{"formula": "gaseous Hf(NHMe)(OMe)3⁻", "case": "doublet, anion of: trimethoxo(methylamido)hafnium", "xc": "ωB97X-D3(BJ)", "remark": "the ion is at best metastable", "minimum Hirshfeld spin population on a single methoxide ligand": 0.03, "maximum Hirshfeld spin population on a single methoxide ligand": 0.11}